r²SCAN gives ErMgTl (space group P-62m) (remark: 4f moments left out) a net magnetic moment μ of 0.0 μB per atom.

Meep, on r2SCAN+U with the gap of HSE06 predicts that tetragonal Ba2YCu3O6 (space group P4/mmm) has a WGP ER (λ = 248 nm) of 8.5 dB and a wire-grid polarizer transmittance at 248 nm of 73 %.

r2SCAN+rVV10 predicts that the (20-1) facet of Bi3SbSe6 (space group P2_1/m) has an E_surf of 0.3 J/m².

r²SCAN predicts that Pr3O4Br (space group Cmcm) has a κL along a at 300 K (BTE, r2SCAN) of 5.61 W/(m·K), a lattice thermal conductivity along the b axis at 300 K (BTE, r2SCAN) of 2.76 W/(m·K), a c-axis phonon thermal conductivity κph at T = 300 K (Boltzmann transport equation, r²SCAN meta-GGA) of 4.58 W/(m·K), a phonon MFP at 50% of cumulative κL at 300 K from the Boltzmann transport equation with r2SCAN of 12.3 nm, a directionally averaged lattice thermal conductivity κl at 300 K for a monoisotopic composition (Peierls–Boltzmann equation, r2SCAN) of 4.33 W/(m·K) and a proportion of heat-carrying phonon scattering due to four-phonon interactions in an r2SCAN BTE calculation at 300 K of 13.7 %.

perturbation theory (r2SCAN) predicts that Ge3TeSe2 (space group P3m1) has a high-frequency dielectric constant used as input to AMSET of 29.0.

DD-r2SCANH gives zinc-blende BP a DD-r2SCANH minimum direct gap minus fundamental gap of 2.28 eV.

self-consistent phonons (a learned potential corrected by r2SCAN, on DFT's structure as the potential relaxed it when warm) gives OsSn (space group P2_13) (temperature: 300) a SCPH lowest static phonon frequency of the superlattice at 300 K with an interatomic potential corrected to the r2SCAN level of 42 1/cm, a static frequency of the softest cell-doubling mode at 300 K (SCPH, r2SCAN-corrected potential) of 61 1/cm, a static frequency of the lowest Γ-point optical phonon at 300 K from SCPH with an r2SCAN-corrected potential of 72 1/cm, a static frequency of the lowest zone-center optical phonon, if polar, at 300 K (SCPH, r2SCAN-corrected potential) of 72 1/cm, a σ^A (300 K, SCPH, r²SCAN-corrected MLIP, incl. zero-point motion) of 0.19 and a V(300 K) from SCPH with an ML potential corrected to r²SCAN of 17.53 A^3/atom.

r²SCAN gives Zr3Ga3C (space group Fd-3m) a r2SCAN square-wire resistivity ρ (w = 8 nm, T = 300 K, any SOC correction included) of 159.6 uOhm cm, an electron transport relaxation time τtr at 300 K (Drude model, r2SCAN, incl. any SOC correction) of 7.3 fs, a resistivity due to phonon scattering at 77 K, calculated with Ziman's formula of 19.52 uOhm cm, a plasma frequency ωp (r²SCAN, with any spin-orbit correction) of 2.29 eV, a phonon-limited TCR at 300 K (r2SCAN, including any SOC correction) of 0.369 % per K and a resistivity anisotropy ρ_max/ρ_min (r2SCAN, with any spin-orbit correction) of 1.00.

r2SCAN, from the optical spectrum gives B1 TbSb a plasma frequency of the Drude term of 2.32 eV.

r²SCAN predicts that the (023) facet of Ti4NiC2 (space group Cmcm) (treated as non-magnetic) has an E_surf of 2.3 J/m².

Boltzmann equation in r2SCAN predicts that MnCr2S4 (space group C2/m) (remark: without scattering by spins) has a κL,max/κL,min at 300 K (r2SCAN, BTE) of 2.48, a κ_lat along the lowest-conductivity axis (T = 300 K, BTE, r²SCAN) of 3.48 W/(m·K) and a lattice thermal conductivity (κxx + κyy + κzz)/3 at 300 K (r2SCAN, BTE) of 5.85 W/(m·K).

HSE06 gives Mn2CrSbO6 (space group P2_1/c) a computed bandgap energy of 3.5 eV.

r²SCAN gives In2Se2S (space group P6_1) (temperature: 300) a c-axis phonon thermal conductivity κph at T = 300 K (Boltzmann transport equation, r²SCAN meta-GGA) of 1.66 W/(m·K).

at 1550 nm, r2SCAN carried to HSE06's gap by Miller's rule gives Pb4SiS6 (space group Cc) (wavelength: 1550) a largest effective nonlinear optical coefficient d_eff under phase matching at 1550 nm of 15.54 pm/V, a nonlinear optical figure of merit d²/n³ for phase matching at 1550 nm of 10.77 pm²/V², a powder SHG coefficient at 1550 nm of 15.48 pm/V and a max. d_SHG (all polarizations parallel, λ = 1550 nm) of 22.41 pm/V.

r2SCAN+rVV10 predicts that Li2HgSiTe4 (space group I-42m) has an incompressibility of 31 GPa.

G0W0@r2SCAN gives Ba2SrSb2 (space group P2_1/c) a computed G0W0 band gap to which the spectrum is shifted of 2.10 eV and a one-shot GW band gap of 2.10 eV.